Calculated properties

bare Co(0001) versus amorphous SiO2 with 4.1 OH per nm², initial uptake of HfCl4 after the inhibitor acetic acid (100 Pa; a layer with a one-molecule gap in each cell wherever it stays), precursor at 10 Pa
functional: transition-state theory on r2SCAN+rVV10 (no better than guessing on published processes)
remark: this method missed its lab check on sticking probabilities; first steps on ideal surfaces, not a film's selectivity; one patch of a glass that a learned potential made; the slab has a lower form; this approach missed its lab check on selectivity; uptake on SiO2 may be too low
lg of the substrate-to-substrate uptake rate ratio, Co(0001) divided by SiO₂, T = 150 °C: 0.0